First-principles data

Compound, Symmetry, Method, Result
CoBi3 intermetallic, P-3m1, r2SCAN+rVV10, crystal density 9.79 g/cm3; decomposition energy ΔE_d (compound minus competing phases) 121 meV/atom; cohesion energy 3.04 eV per atom; N(E_F) 0.39 per eV per atom
Be3LiBO5, P2_1, r2SCAN, crystal density 2.98 g/cm3; decomposition energy ΔE_d (compound minus competing phases) 20 meV/atom; cohesion energy 6.13 eV per atom
nickel zinc arsenide Ni2ZnAs2, P6_3mc, r2SCAN+rVV10, crystal density 7.67 g/cm3; decomposition energy ΔE_d (compound minus competing phases) 38 meV/atom; cohesion energy 3.77 eV per atom; N(E_F) 0.40 per eV per atom
V2ZnSn2 intermetallic, I4/mmm, r2SCAN, crystal density 7.57 g/cm3; decomposition energy ΔE_d (compound minus competing phases) 152 meV/atom; cohesion energy 3.43 eV per atom; N(E_F) 0.23 per eV per atom